First-principles data

Calculations on Al3 Pt1 Sn2 Y3 [P-62m, hexagonal] with r2SCAN yield an absorptive part ε2 of the interband dielectric function averaged from 800 to 2500 nm of 14. Calculations on Ir3 Mg2 Ti2 [R-3m, rhombohedral] with r2SCAN yield an absorptive part ε2 of the interband dielectric function averaged from 800 to 2500 nm of 38. Calculations on Sr2Ga5Sn [Cmcm] with r2SCAN yield an absorptive part ε2 of the interband dielectric function averaged from 800 to 2500 nm of 30. Calculations on Au1 Cu1 Ir1 [P4/nmm, tetragonal] with r2SCAN yield an absorptive part ε2 of the interband dielectric function averaged from 800 to 2500 nm of 63. Calculations on Hf2 Ir3 Pt3 [Pmmm, orthorhombic] with r2SCAN yield an absorptive part ε2 of the interband dielectric function averaged from 800 to 2500 nm of 25. Calculations on ZrTa6Sn6 [P6/mmm] with r2SCAN yield an absorptive part ε2 of the interband dielectric function averaged from 800 to 2500 nm of 36. With r2SCAN, we obtain for Ag2 Au6 Si1 [P-62m, hexagonal] an absorptive part ε2 of the interband dielectric function averaged from 800 to 2500 nm of 54. Calculations on TiNi2Ir [P4/mmm] with r2SCAN yield an absorptive part ε2 of the interband dielectric function averaged from 800 to 2500 nm of 33. Calculations on Mg4 Sr5 Zn1 [P4/mmm, tetragonal] with r2SCAN yield an absorptive part ε2 of the interband dielectric function averaged from 800 to 2500 nm of 19. Calculations on La1 Ni1 Pd1 Si2 [I-4m2, tetragonal] with r2SCAN yield an absorptive part ε2 of the interband dielectric function averaged from 800 to 2500 nm of 25. With r2SCAN, we obtain for Al11 Ge1 Zr4 [Pmmm, orthorhombic] an absorptive part ε2 of the interband dielectric function averaged from 800 to 2500 nm of 26. Calculations on Ge2 In3 Mg3 Pt1 [P-62m, hexagonal] with r2SCAN yield an absorptive part ε2 of the interband dielectric function averaged from 800 to 2500 nm of 25. Calculations on Mg3Ir3Ga2B [P-62m] with r2SCAN yield an absorptive part ε2 of the interband dielectric function averaged from 800 to 2500 nm of 35. With r2SCAN, we obtain for Rh1 Sn1 Th1 [P-62m, hexagonal] an absorptive part ε2 of the interband dielectric function averaged from 800 to 2500 nm of 21. Calculations on TiNb2AlB8 [P6/mmm] with r2SCAN yield an absorptive part ε2 of the interband dielectric function averaged from 800 to 2500 nm of 29. Calculations on La4 S1 Sn1 Te2 [Imma, orthorhombic] with r2SCAN+rVV10 yield an absorptive part ε2 of the interband dielectric function averaged from 800 to 2500 nm of 8.4. With r2SCAN, we obtain for Sr3Pd2Pt7 [R-3m] an absorptive part ε2 of the interband dielectric function averaged from 800 to 2500 nm of 41. With r2SCAN+rVV10, we obtain for Cu2 Sc1 Te3 [P2_1/m, monoclinic] an absorptive part ε2 of the interband dielectric function averaged from 800 to 2500 nm of 7.5. Calculations on Hf4 O1 [Cmce, orthorhombic] with r2SCAN yield an absorptive part ε2 of the interband dielectric function averaged from 800 to 2500 nm of 28. With r2SCAN, we obtain for Ge2 Pt3 Si2 [C2/m, monoclinic] an absorptive part ε2 of the interband dielectric function averaged from 800 to 2500 nm of 29. With r2SCAN+rVV10, we obtain for Ge1 La4 Se2 Te1 [P2/m, monoclinic] an absorptive part ε2 of the interband dielectric function averaged from 800 to 2500 nm of 5.3. Calculations on Au7 In3 [P-3c1, trigonal] with r2SCAN yield an absorptive part ε2 of the interband dielectric function averaged from 800 to 2500 nm of 49. Calculations on Ca2Ru2CAs2 [C2/m] with r2SCAN yield an absorptive part ε2 of the interband dielectric function averaged from 800 to 2500 nm of 16. Calculations on Ga3 La2 Mg1 Zn4 [P-4m2, tetragonal] with r2SCAN yield an absorptive part ε2 of the interband dielectric function averaged from 800 to 2500 nm of 30.